Calculated properties

formula	space group	system	method	remark	result
CaWF6	Fm-3m	-	DFT-LDA	-	electronic DOS in a window of about ±0.2 eV centered on the Fermi energy 1.755 states/eV per atom
Hf3SSe2Te3	No. 156	(0001)-plane biaxial strain: -1.6%	HSE	-	electronic DOS in a window of about ±0.2 eV centered on the Fermi energy 0.137 states/eV per atom
Fe5Ir	No. 38	-	r²SCAN	-	electronic DOS in a window of about ±0.2 eV centered on the Fermi energy 1.153 states/eV per atom; degree of spin polarisation around EF -45.15 %
Co2C (dicobalt carbide)	No. 58	-	LAK	doubtful: the average over energy may be far from the value at the Fermi level itself, and can even change the other way	electronic DOS in a window of about ±0.2 eV centered on the Fermi energy 0.879 states/eV per atom
CdGeBi2	No. 122	-	DFT-LDA	-	electronic DOS in a window of about ±0.2 eV centered on the Fermi energy 0.118 states/eV per atom
CrPt3	P63/mmc	on the lattice of CrCo3	v2-sregTM	-	electronic DOS in a window of about ±0.2 eV centered on the Fermi energy 1.111 states/eV per atom
2H-niobium(IV) selenide	-	uniaxial [1-100] strain of +3%	HISS	-	electronic DOS in a window of about ±0.2 eV centered on the Fermi energy 0.766 states/eV per atom
ZrTe2 (zirconium(IV) telluride)	No. 186	-	r²SCAN	-	electronic DOS in a window of about ±0.2 eV centered on the Fermi energy 0.247 states/eV per atom